Calculated properties

Be2HgZnS4 (Cm), (010) surface, 5.5 Å film by HSE06 -> ionization potential (IP) 6.6 eV
monoclinic ordered AgIn0.5Ga0.5SeTe(100) surface (C2, #5), 6.2 Å thick layer by PBEsol (remark: doubtful: the cells may differ in a second way, such as a distortion that only some of them made, so their differences needn't come from the stated change) -> ionization potential (IP) 5.2 eV
trigonal SrGaSiH(11-20) surface (P3m1, #156), 8.3 Å thick layer by LDA -> ionization potential (IP) 4.1 eV
GaBNP, neutral N vacancy in a sheet, 32-atom cell by HSE06 (remark: doubtful) -> ionization potential (IP) 4.4 eV
GeTe, 2D sheet by HSE06 (remark: doubtful) -> ionization potential (IP) 5.8 eV
monoclinic In2ZrF6(010) surface (C2/m, #12), 7.7 Å thick layer by PBEsol -> ionization potential (IP) 6.5 eV
tetragonal ordered Sn0.5Ge0.5O2(100) surface (I41md, #109), 9.8 Å thick layer by optB88-vdW -> ionization potential (IP) 7.2 eV
monoclinic InBiS (C2/m, #12), 2D sheet, 3-layer stack by r²SCAN+D3(BJ)+SOC -> ionization potential (IP) 4.5 eV
NiV2O6 (Amm2), (010) surface, 10.7 Å film by PBEsol+U -> ionization potential (IP) 7.5 eV
trigonal AlGeTe3 (P-31m, #162), 2D sheet, 2-layer stack by rVV10 -> ionization potential (IP) 5.4 eV
monoclinic Ag2Zn2TeO6(010) surface (C2/m, #12), 13.8 Å thick layer by r²SCAN+D3(BJ) -> ionization potential (IP) 5.2 eV
rhombohedral PdNiF6(11-20) surface (R-3, #148), 9.8 Å thick layer by PBEsol -> ionization potential (IP) 8.2 eV
orthorhombic ordered MoS0.5Se1.5 (Pmc21, #26), 2D sheet, number of layers: 1 by optB86b-vdW (remark: doubtful) -> ionization potential (IP) 5.8 eV
tetragonal Cs3TaO4(100) surface (I-42m, #121), 15.3 Å thick layer by r²SCAN+D3(BJ)-ATM -> ionization potential (IP) 4.8 eV
AgZnGaSe3 (Cm), (010) surface, 10.0 Å film by HSE06 -> ionization potential (IP) 6.2 eV
rhombohedral ordered Hg0.2Zn0.8Se0.4Te0.6(11-20) surface (R3m, #160), 8.5 Å thick layer by EV93 -> ionization potential (IP) 5.0 eV
trigonal InZnVF6(11-20) surface (P312, #149), 8.0 Å thick layer by HISS -> ionization potential (IP) 7.4 eV
monoclinic ordered Ga0.5Al0.5P0.25Sb0.75(010) surface (Cm, #8), 10.5 Å thick layer by TASK -> ionization potential (IP) 5.0 eV
tetragonal ZnSiSb2(110) surface (I-42d, #122), 10.7 Å thick layer by HSE06 -> ionization potential (IP) 5.0 eV
triclinic FrGaSSe(100) surface (P-1, #2), 11.1 Å thick layer by HSE06 -> ionization potential (IP) 5.7 eV
tetragonal AgCu2PSe4(100) surface (I-42m, #121), 11.4 Å thick layer by LDA -> ionization potential (IP) 5.4 eV
hexagonal LiIO3(10-10) surface (P63, #173), 4.7 Å thick layer by SCAN -> ionization potential (IP) 6.5 eV
orthorhombic BeZnTe2(010) surface (Pmc21, #26), 21.4 Å thick layer by HSE03 -> ionization potential (IP) 5.4 eV
orthorhombic ordered AlP0.5Sb0.5(010) surface (Pmc21, #26), 14.2 Å thick layer by SCAN+rVV10 -> ionization potential (IP) 4.8 eV